Simulation summary

PBE+D3(BJ) gives LuGaSn in Imma a theoretical energy gap of 0.0 eV. HSE06@PBE gives Zn$_2$SeTe in P3m1 (at 2 gigapascals) a theoretical energy gap of 1.4 eV. When ZnSe0.5Te0.5 (alloy, F-43m) at ambient pressure is measured, the band gap is 2.3 eV.